Calculated properties

| crystal | space group | functional | remark | energy of mixing from In2O3 and Y2O3 in the R-3c structure [meV/atom] |
|---|---|---|---|---|
| In$_3$YO$_6$ | R3 | LDA | doubtful: it includes the strain energy of another functional's geometry | 15.37 |